DFT results

r²SCAN+rVV10 predicts that orthorhombic BaSiN₂(010) with a cubic HfW₂(110) overlayer (remark: this method failed a lab check: work of separation) has an ideal work of separation of 1.83 J m-2.

r²SCAN+rVV10 predicts that trigonal Ge₂Sb₂Te₅(0001) with a TiSi₂(010) [Fddd] overlayer (remark: this method failed a lab check: work of separation) has an ideal work of separation of 0.95 J m-2.

r²SCAN+rVV10 predicts that hexagonal PbI₂(0001) [4H polytype] with a cubic Pt(111) overlayer (remark: this method failed a lab check: work of separation) has an ideal work of separation of 0.58 J m-2.

r²SCAN+rVV10 gives I4/mmm Ba2ZrS4(001) on P-31m InSiTe3(0001) an ideal work of separation of 0.33 J m-2, a shortest distance across the interface of 3.52 Å and an interface dipole Δ of -0.43 eV.

r²SCAN+rVV10 gives cubic YNiBi(110) with a trigonal CaO₂H₂(0001) overlayer an ideal work of separation of 0.55 J m-2, a shortest distance across the interface of 2.30 Å and an interface dipole Δ of -3.12 eV.

r²SCAN+rVV10 predicts that orthorhombic CaAg(001) with a hexagonal MoN(101̄0) overlayer has an ideal work of separation of 2.32 J m-2, a shortest distance across the interface of 2.22 Å and a contact potential difference V_CPD of 1.19 eV.

r²SCAN+rVV10 gives YPO₄(100) (zircon type) covered by Au(001) (remark: this method failed a lab check: a work of adhesion's change between two substrates) an ideal work of separation of 0.69 J m-2, a work of adhesion (capped at twice the metal surface energy) of 0.69 J m-2 and a contact angle θ of 121 deg.

r²SCAN+rVV10 predicts that P6/mmm TaB2(10-11) on P6222 NbGe2(0001) has an ideal work of separation of 2.98 J m-2, a shortest distance across the interface of 2.25 Å and a contact potential difference V_CPD of 0.17 eV.

r²SCAN+rVV10 predicts that monoclinic NdS₂(100) with a rhombohedral ZrCl₂(0001) overlayer has an ideal work of separation of 0.26 J m-2, a shortest distance across the interface of 3.58 Å and an interface dipole Δ of -0.63 eV.

r²SCAN+rVV10 predicts that trigonal InSiTe₃(0001) with a rhombohedral KHoS₂(0001) overlayer has an ideal work of separation of 0.27 J m-2, a shortest distance across the interface of 3.62 Å and an interface dipole Δ of -2.46 eV.

r²SCAN+rVV10 gives Fm-3m Pt(110) on P63/mmc RhTe(10-10) an ideal work of separation of 2.47 J m-2, a shortest distance across the interface of 2.68 Å and a contact potential difference V_CPD of 0.61 eV.

r²SCAN+rVV10 gives monoclinic AlGa₃N₄(010) [wurtzite (11-20)] with a cubic BaMoO₃(111) overlayer (remark: this method failed a lab check: work of separation) an ideal work of separation of 2.19 J m-2.

r²SCAN+rVV10 gives cubic HfMo₂(100) with a trigonal Co₂AlSi₂(011̄1) overlayer an ideal work of separation of 4.30 J m-2, a shortest distance across the interface of 2.38 Å and a contact potential difference V_CPD of 0.87 eV.

r²SCAN+rVV10 gives tetragonal Nb₃B₂(100) with a cubic CoSi(110) overlayer an ideal work of separation of 5.00 J m-2, a shortest distance across the interface of 2.00 Å and a contact potential difference V_CPD of 1.64 eV.

r²SCAN+rVV10 predicts that I41/a HfGeO4(112) on P-3m1 Hf2N2S(0001) has an ideal work of separation of 2.82 J m-2, a shortest distance across the interface of 1.91 Å and an interface dipole Δ of 0.97 eV.

r²SCAN+rVV10 gives orthorhombic Cu₂ZnSiS₄(010) with a monoclinic TaTe₂(201̄) overlayer (remark: this method failed a lab check: work of separation) an ideal work of separation of 0.33 J m-2.